Formula  Symmetry  Functional  Remark  ω_max(Γ) [cm⁻¹]
InP2Y  P4/mmm  LDA  without LO-TO splitting  287
CCaNa4S  P-6m2  SevenNet-l3i5 (machine-learned potential)  without LO-TO splitting  310
BaH2Te2Ti  Pmm2  PET-OMat-S (machine-learned potential)  without LO-TO splitting  1292
Mn3NiN  P4/mmm  PET-OMat-S (machine-learned potential)  without LO-TO splitting  586